First-principles data

Within DFT-PBEsol, zinc indium selenide [P4̄2m, No. 111] (under biaxial strain of +2% in the (001) plane) is found to have a min. optical phonon freq. at Γ (imag. as negative) of 53.93 1/cm.
Within hybrid DFT (HSE06), La₂Y₂PSbBi₂ [P2/m, No. 10] (under biaxial strain of +2.4% in the (100) plane) is found to have a mean atomic volume of 32.0 Å3/atom.
InGaY4Sb6 [Cm] was studied in r2SCAN+SOC, where its calculated Eg equals 0.00 eV.
AlCd₂ [P6̄2m, No. 189] was studied in DFT-PBEsol, where its min. optical phonon freq. at Γ (imag. as negative) equals 28.25 1/cm.
Within optPBE-vdW, CdZnMg₄Se₆ [P1, No. 1] is found to have a hole effective mass mh* harmonically averaged over directions of 0.431 m_0 and a ΔH_mix relative to Mg₂CdSe₃ (Cc) and Mg₂ZnSe₃ (Cc) of 2.497 meV/atom.
Within Hartree-Fock, NaKO [Cmce, No. 64] (remark: without LO-TO splitting) is found to have a highest optical phonon frequency at Γ of 448 1/cm.
Al₂Ga₂InSb₅ [Cm, No. 8] was studied in r2SCAN0, where its calculated Eg (direct) equals 1.901 eV.
PbV₃ [Pm3̄n, No. 223] (at the lattice parameters of V₃Pt) was studied in DFT (r2SCAN), where its DOS within ~0.2 eV of EF equals 1.151 states/eV per atom.
Ca₂O₂Cl₃ [C2/m, No. 12] was studied in optB86b-vdW, where its DOS within ~0.4 eV of EF equals 0.424 states/eV per atom.
Within MACE-MPA-0 (machine-learned potential), PrOF [P4/nmm] (remark: without LO-TO splitting) is found to have a highest optical phonon frequency at Γ of 492 1/cm.
Hg₄ZnS₂Te₃ [R3m, No. 160] was studied in PET-OMat-S (machine-learned potential), where its incompressibility equals 40 GPa.
Al₂Mn [P4/mmm, No. 123] was studied in r2SCAN+SOC, where its DOS within ~0.4 eV of EF equals 0.482 states/eV per atom, its highest spin moment of any atom equals 2.267 μ_B and its largest single-atom μ_orb (magnitude) equals 0.005 μ_B.